Calculated properties

## amorphous SiO2 with 4.1 OH per nm², band of the bend of OH bonded to Hf and Si (the higher in wavenumber of 2 such; one mode per cell) at the reacting site before the step (O)2HfCl2* + H2O → (O)2HfCl(OH)* + HCl (earlier: HfCl4 binds at O-H and loses Cl as HCl, then the grafted group loses Cl as HCl to another O-H), 1.5 nm² cell
r2SCAN+rVV10 results
remark: such values missed their lab check in r2SCAN+rVV10; one small patch, and a learned potential made the glass
harmonic wavenumber: 1029 cm-1